DFT results

With one-shot HSE06 on r2SCAN+rVV10 orbitals and geometries, we obtain for a free-standing ZrO2 slab (parent phase: antipolar orthorhombic Pbca, orientation: (100), cation layers: 6) (indexing cell 10.1 Å × 5.3 Å × 5.1 Å, NH3 uptake of 2 per 27 Å² per side) (remark: this method missed its lab check; sensitive to the arrangement of H; the k-mesh can miss a band edge) an ionisation energy (from the bulk band edge, mean of both faces) of 5.41 eV.
Calculations on a freestanding HfO2 membrane with (001) faces and 12 cation layers, derived from the polar oIII polymorph (Pca2_1) (Ps along c, 1×2 surface mesh, O²⁻ added to and removed from the positive and negative faces respectively, 1 each per 52 Å² cell) with r2SCAN+rVV10 (remark: not checked against measurements; the k-mesh can miss a band edge) yield an ionisation energy (polarization's positive face) of 7.58 eV, an ionisation energy (polarization's negative face) of 7.54 eV, an electron affinity (polarization's positive face) of 3.77 eV, an electron affinity (polarization's negative face) of 3.72 eV and a computed band gap (counting any surface states) of 3.82 eV.
Calculations on an m-Hf0.5Zr0.5O2 (110) slab in vacuum (P21/c, 3 cation layers) (Hf planes alternating with Zr planes, no capping or adsorbates) with r2SCAN+rVV10 (remark: not checked against measurements; it may have no barrier to the lower form; only metastable; the k-mesh can miss a band edge) yield an ionisation energy (face with the higher vacuum level) of 5.40 eV, an ionisation energy (face with the lower vacuum level) of 5.35 eV, an electron affinity (face with the higher vacuum level) of 1.87 eV, an electron affinity (face with the lower vacuum level) of 1.83 eV and a computed band gap (counting any surface states) of 3.52 eV.
Calculations on a substrate-free ultrathin film of anatase-type TiO2 (parent space group I41/amd, (110) orientation, 10 cation layers) (clean surface) with HSE06 on r2SCAN+rVV10 geometries (remark: this method missed its lab check; the k-mesh can miss a band edge) yield an ionisation energy (from the bulk band edge, mean of both faces) of 8.00 eV.